Calculated properties

derived from HSE06 and from an estimate of the branch point (r2SCAN+rVV10) run on AlIn2N3 (No. 36) finished: shifted branch-point energy relative to the conduction band minimum = 0.117 eV
derived from HSE06 and from an estimate of the branch point (r2SCAN) run on Ga2Mg3Se6 (No. 5) finished: shifted branch-point energy relative to the conduction band minimum = -0.942 eV
derived from HSE06 and from an estimate of the branch point (r2SCAN+rVV10) run on Pb5Te4Se (I4/mmm) finished: shifted branch-point energy relative to the conduction band minimum = -0.504 eV
derived from HSE06 and from an estimate of the branch point (r2SCAN) run on SrGa2Si2O8 (Pnma) finished: shifted branch-point energy relative to the conduction band minimum = -1.908 eV